We ran PET-OMat-S (machine-learned potential) on Mn3Co4Ni5 (Pmm2) and found that its lowest optical phonon at the zone centre (negative if imaginary) is 110.3 cm⁻¹.

When ordered HgS0.5Se0.5 (P3m1, trigonal) is calculated with PET-MAD-S 1.6 (machine-learned potential), the lowest optical phonon at the zone centre (negative if imaginary) is 24.05 cm⁻¹.

We ran HSE06 on the Ta-Zn compound TaZn3 (P-6m2, hexagonal) and found that its lowest optical phonon at the zone centre (negative if imaginary) is 74.99 cm⁻¹.

When Sr2ScIn3O8 (strontium scandium indium oxide) (R-3m, rhombohedral) is calculated with MACE-MPA-0 (machine-learned potential), the lowest optical phonon at the zone centre (negative if imaginary) is 90.00 cm⁻¹.